{"formula": "Bi2BrCl7", "sg": "P1", "xc": "r2SCAN+rVV10", "main component Vzz of the bromine EFG tensor [10²¹ V/m²]": 120.60, "Br quadrupolar asymmetry parameter ηQ": 0.02, "nuclear quadrupole resonance frequency of ⁷⁹Br [MHz]": 450.1, "⁷⁹Br NQCC [MHz]": 900.2}
{"formula": "KSn3SbTe5", "sg": "Cm", "xc": "r²SCAN", "formation energy from the elements [eV atom⁻¹]": -0.38}
{"formula": "trigonal LiPd₂Ga₃", "sg": "P3̄m1, #164", "xc": "r²SCAN", "atomic volume [Å^3/atom]": 14.4}
{"formula": "cubic Cs₂YInH₆", "sg": "Fm3̄m, #225", "xc": "HSE06", "magnetization M [μB per atom]": 0.00}